Calculated properties

trigonal Cs<sub>4</sub>SnSbF<sub>3</sub> (P3m1, No. 156)
functional: HSE06 with spin-orbit coupling
HSE06 linear spin-splitting constant α<sub>VBM</sub>: 0.00 eV Å
overall single-axis fraction of the CBM spin texture (HSE06): 50 %
HSE06 lowest direct band gap minus fundamental band gap, both including spin–orbit coupling: 0.00 eV
valley splitting at the valence band maximum (HSE06): 0.000 meV

monoclinic WSeBr<sub>4</sub> (Cc, No. 9)
functional: HSE06 with spin-orbit coupling
HSE06 linear spin-splitting constant α<sub>VBM</sub>: 0.26 eV Å
overall single-axis fraction of the CBM spin texture (HSE06): 90 %
HSE06 lowest direct band gap minus fundamental band gap, both including spin–orbit coupling: 0.06 eV
overall uniaxial spin fraction at the valence band maximum in HSE06: 88 %
valley splitting at the valence band maximum (HSE06): 0.000 meV

rhombohedral BaPbBiTaO<sub>6</sub> (R3, No. 146)
functional: HSE06 with spin-orbit coupling
HSE06 linear spin-splitting constant α<sub>VBM</sub>: 0.21 eV Å
overall single-axis fraction of the CBM spin texture (HSE06): 50 %
HSE06 lowest direct band gap minus fundamental band gap, both including spin–orbit coupling: 0.30 eV
overall uniaxial spin fraction at the valence band maximum in HSE06: 76 %
valley splitting at the valence band maximum (HSE06): 0.000 meV